{"formula": "monoclinic Ba2CN2Cl2", "sg": "C2/m, No. 12", "xc": "SG4", "mean electronic relative permittivity": 3.217, "long-wavelength refractive index (mean over directions)": 1.794}
{"formula": "Zr2Pt2GaBi", "sg": "I-42d", "xc": "DFT-PBEsol", "remark": "doubtful", "mean electronic relative permittivity": 19.44, "mean lattice thermal conductivity at 300 K [W/(m K)]": 8.979, "lattice thermal conductivity across the c axis at 300 K [W/(m K)]": 9.169, "lattice thermal conductivity along the c axis at 300 K [W/(m K)]": 8.598, "mean lattice thermal conductivity at 300 K with a single isotope of each element [W/(m K)]": 9.062, "long-wavelength refractive index (mean over directions)": 4.409}